Calculated properties

Q: What does DFT-r2SCAN give for Zr3CuN (Cmcm)?
A: The elastic Debye temperature is 424.3 K.

Task: estimate the DFT-PBEsol result for the Ni-Zn-Ga compound Ni3Zn3Ga2 (#47).
Answer: elastic Debye temperature 327.6 K

Task: estimate the DFT-HSE06 result for SrRh2SiGe (#129).
Answer: elastic Debye temperature 312.8 K

Task: estimate the DFT-PBEsol result for cesium tetrafluoromanganate(II) (#139) (remark: not the ground state).
Answer: elastic Debye temperature 213.2 K

Task: estimate the DFT-PBEsol result for KTlIn2Cl4 (P2/m).
Answer: elastic Debye temperature 139.3 K

Task: estimate the DFT-PBEsol result for the Y-Pt-Zn compound Y2PtZn (#123).
Answer: elastic Debye temperature 256.9 K

Task: estimate the DFT-PBEsol result for the Gd-Au-Mg compound GdAu2Mg (#225).
Answer: elastic Debye temperature 144.7 K

Task: estimate the DFT-r2SCAN result for Ag3Cd2SbO6 (#12).
Answer: elastic Debye temperature 262.0 K

Q: What does SOGGA give for zinc metagermanate (#38)?
A: The elastic Debye temperature is 402.8 K.

Task: estimate the DFT-r2SCAN result for Si3CO8 (#5).
Answer: elastic Debye temperature 468.7 K

Q: What does DFT-r2SCAN give for weberite-type La3NbO7 (#62)?
A: The elastic Debye temperature is 419.2 K.

Q: What does DFT-r2SCAN give for Cu2AlBSe4 (#82)?
A: The elastic Debye temperature is 342.3 K.

Task: estimate the DFT-PBEsol result for the Pd-Au-In compound Pd2AuIn (#123).
Answer: elastic Debye temperature 282.8 K

Q: What does DFT-PBEsol give for CsAgSe (cesium silver selenide) (#63)?
A: The elastic Debye temperature is 111.7 K.

Q: What does r2SCAN+D3(BJ) give for BiSF (#62)?
A: The elastic Debye temperature is 270.5 K.

Q: What does DFT-PBEsol give for the Mn-Ir-Co-Pb compound MnIrCoPb (#216)?
A: The elastic Debye temperature is 252.5 K.